DFT results

Compound, Case, Method, Remark, Calculated mean energy of the Ta d level in the gap (above the valence band edge) [eV], Calculated bottom of the Ta d level in the gap (above the valence band edge) [eV], Calculated top of the Ta d level in the gap (above the valence band edge) [eV], Filling of the Ta d level in the gap [%], Share on Ta of the Ta d level in the gap [%]
MgZnO2 (Pmc2₁) with 6.25% Ta substitution for Mg (1.3×10²¹ cm⁻³), "ordered alloy, periodic array of neutral dopants, at the undoped r2SCAN lattice, site symmetry 1, no spin-orbit coupling", TASK on r2SCAN geometries, "not checked against measurements; another form is close in energy, and other methods may prefer it", 2.36, 2.21, 2.39, 100, 32